DFT results

[r2SCAN+rVV10] monoclinic C13H16O2 in P21, no. 4: formation energy = -0.18 eV/atom
[r2SCAN+U shifted to the HSE06 gap] triclinic V3W(PO4)6 in P1, no. 1: refractive index at long wavelengths = 1.89, electronic permittivity = 3.59, refractive index at 589 nm = 1.99, birefringence at long wavelengths = 0.046, birefringence at 589 nm = 0.052, onset of direct absorption at 1 per μm = 2.75 eV
[r2SCAN+U] tetragonal SrCaMnNbO6 in I-4m2, no. 119: largest spin moment within a sphere = 3.26 μB
[r2SCAN+rVV10] PdF4 in P2/c: electron density of states mass = 6.4 m_e, effective density of conduction states at 300 K = 4.1e+20 per cm³, distance to the next conduction band = 0.21 eV, hole mass = 4.2 m_e, hole density of states mass = 4.0 m_e, effective density of valence states at 300 K = 2e+20 per cm³